[MACE-MPA-0 (machine-learned potential)] NbNiAl2 (I-4m2): Voigt–Reuss–Hill shear modulus = 34.69 GPa, Young's modulus (Voigt–Reuss–Hill average) = 96.50 GPa, elastic tensor component C11 = 186.2 GPa, elastic tensor component C12 = 181.4 GPa, elastic tensor component C13 = 104.7 GPa, elastic tensor component C33 = 190.8 GPa
[SevenNet-0 (machine-learned potential)] PdNi3Ge4 (Pm): Voigt–Reuss–Hill shear modulus = 27.67 GPa, Young's modulus (Voigt–Reuss–Hill average) = 77.64 GPa, Poisson's ratio (Voigt–Reuss–Hill average) = 0.403, longitudinal wave velocity of the polycrystalline aggregate = 4.534 km s⁻¹, transverse elastic wave velocity in the polycrystal = 1.829 km s⁻¹, Debye temperature (elastic) = 253.6 K
[PBEsol] GaAl2Bi3 (Imm2): Voigt–Reuss–Hill shear modulus = 21.56 GPa, Young's modulus (Voigt–Reuss–Hill average) = 55.35 GPa, Poisson's ratio (Voigt–Reuss–Hill average) = 0.284, longitudinal wave velocity of the polycrystalline aggregate = 3.313 km s⁻¹, transverse elastic wave velocity in the polycrystal = 1.820 km s⁻¹, Debye temperature (elastic) = 190.4 K
[MACE-MPA-0 (machine-learned potential)] Eu3O2S (P-3m1): Voigt–Reuss–Hill shear modulus = 48.69 GPa, Young's modulus (Voigt–Reuss–Hill average) = 120.3 GPa, elastic tensor component C11 = 136.9 GPa, elastic tensor component C12 = 49.50 GPa, elastic tensor component C13 = 42.69 GPa, elastic tensor component C33 = 138.9 GPa